DFT results

At the HSE06 ΔSCF on r2SCAN+rVV10 geometries level, a surface Al atom (bonded to 5 O, and to F of the adsorbate; 3.5 Å below the adsorbate-free surface's top heavy atom) beside intact adsorbed ClF3 on non-crystalline Al$_2$O$_3$ carrying 7.2 OH per nm² of surface (adsorbate coverage of 0.90 per nm²) (remark: its lab check passed, but had no case like this; one small patch, and a learned potential made the glass; the surface is metastable, as it has a lower form; at best metastable, as a reacted form is lower) shows an Al 2p3/2 relative binding energy (substrate line set to zero) of 0.09 eV.
At the PBEsol ΔSCF on r2SCAN+rVV10 geometries level, a surface Al atom (bonded to 6 Ni and 2 Al, and to O of the adsorbate; 0.2 Å above the adsorbate-free surface's top heavy atom) beside intact adsorbed acetic acid on bare (110) face of NiAl (adsorbate coverage of 1.08 per nm²) (remark: its lab check passed, but had no case like this; at best metastable, as a reacted form is lower) shows an Al 2p3/2 relative binding energy (substrate line set to zero) of 0.49 eV.
According to PBEsol ΔSCF on r2SCAN+rVV10 geometries, a surface Al atom (bonded to 6 Ru and 4 Al, and to Al of the adsorbate; 0.1 Å below the adsorbate-free surface's top heavy atom) beside intact adsorbed AlEt3 on bare (110) face of RuAl (adsorbate coverage of 1.00 per nm²) (remark: its lab check passed, but had no case like this) has an Al 2p3/2 relative binding energy (substrate line set to zero) of 0.16 eV.